Simulation summary

Compound; Symmetry; Case; Functional; Remark; Result
AlGa2In2Sb5; No. 160; -; PBEsol; doubtful: it includes the strain energy of another functional's geometry; E_f -0.08 eV atom⁻¹
TiHf2C3; No. 139; (001) face, 13.5 Å thick; rev-vdW-DF2; -; near-Fermi-level density of states (DOS, window half-width ≈ 0.2 eV) 0.157 states/eV per atom
Zr4CN3; No. 221; -; PW91; -; near-Fermi-level density of states (DOS, window half-width ≈ 0.4 eV) 0.283 states/eV per atom
Sn2GeSiO8; No. 35; neutral V_Sn (site 1 of 2), supercell size: 24 atoms, reference: pure elements; PBE+D3(BJ); doubtful: it includes the strain energy of another functional's geometry; formation enthalpy 9.85 eV
Fe; -; (111) film, about 8 Å thick; PW91; -; magnetic moment 2.44 μ_B/atom
C40 NbSi2; -; (0001) face, 8.8 Å thick; LDA; -; near-Fermi-level density of states (DOS, window half-width ≈ 0.2 eV) 0.785 states/eV per atom
Zr3Ga2; P4/mbm; (100) surface, 3.6 Å film; r2SCAN; doubtful: it includes the strain energy of another functional's geometry; surface energy γ 2.17 J/m^2
Zr3STe5; No. 156; Se_Te (site 4 of 5), sublattice concentration 1/20; r2SCAN+rVV10; -; near-Fermi-level density of states (DOS, window half-width ≈ 0.4 eV) 0.241 states/eV per atom
AlHf4Ge; No. 97; -; PET-OMat-S (machine-learned potential); -; average volume per atom 19.8 Å³ per atom
C15 Mo2Hf; -; neutral V_Hf, 24-atom supercell; PBEsol; -; "average outward breathing displacement of the defect's nearest neighbours -0.007 Å; largest displacement magnitude among host-lattice atoms 0.009 Å"
AlTi; No. 12; -; r2SCAN+rVV10; -; near-Fermi-level density of states (DOS, window half-width ≈ 0.4 eV) 0.606 states/eV per atom
CdTeMoO6; P-421m; sheet, 1 layer; rev-vdW-DF2; -; energy of cleavage 0.45 J/m^2
ZnSiO3; C2/m; -; SevenNet-0 (machine-learned potential); without LO-TO splitting; maximum zone-center phonon frequency (no LO-TO splitting) 893 cm^-1
In2Ga2P3As; R3m; (11-20) surface, 6.1 Å film; PBE+D3; -; calculated bandgap energy 0.57 eV
alpha-GeSe; -; nanosheet, 1-layer; PBE; doubtful; mh* (harmonic average over directions) 0.193 m_e
Mo2Se3Te; No. 8; nanosheet, N = 2 layers; PBE+D3(BJ); doubtful; IP 4.54 eV